Calculated properties

Crystal  Space group  System  Method  Remark  Result
Al4N3P  Cmc21, orthorhombic  -  ωB97X  -  calculated largest gap near EF 7.681 eV; calculated energy gap between occupied and unoccupied states 7.681 eV
ordered In0.625Ga0.375Se0.5S0.5  P1, triclinic  Sb_Se defect (site 2 of 4), 1/8 substitution  r²SCAN+D3(BJ)  doubtful: it includes the strain energy of another functional's geometry  ΔE_sub 2.13 eV
SrMg2Rh  R3m, rhombohedral  -  r²SCAN-L  -  density of states within about 0.4 eV of the Fermi energy 0.509 states/eV per atom
GeSb2Te4  R-3m, rhombohedral  (10-11) face, 11.0 Å thick  LDA  doubtful: it includes the strain energy of another functional's geometry  surface formation energy 0.43 J/m2
Cu2Sn3  -  (0001)-oriented film, about 13 Å thick, with aluminum in place of the outermost tin  MVS  -  WF 4.30 eV
Ta4Al3  P6/mmm  V substituting for Ta (8-fold site), 1 in 16  HSE06  -  density of states within about 0.4 eV of the Fermi energy 0.596 states/eV per atom
CsRbK2OI2  I4mm  neutral O interstitial, 35-atom cell  HSE06  -  calculated largest gap near EF 2.595 eV; calculated energy gap between occupied and unoccupied states 2.595 eV
Sc5FeZn4  P4/mmm  (110) surface, 6.8 Å film  PBEsol  -  net magnetic moment μ 0.03 μB per atom
IrPt4Ni5  P4/mmm, tetragonal  (110) face, 7.6 Å thick  PBEsol  -  WF 5.41 eV
H4Mn2P2SO9  P1, triclinic  near configuration  r²SCAN  not the ground state  net spin magnetisation per cell 16 μB; largest single-site spin moment (m_max) 3.772 μB
SrBi2O4  C2/m  Lu substituting for Sr, 1 in 4  HSE06+D3(BJ)  doubtful: it includes the strain energy of another functional's geometry  ΔE_sub -0.38 eV
SrIrNiZn  R3m, rhombohedral  (11-20) face, 4.2 Å thick  GAM  -  WF 3.81 eV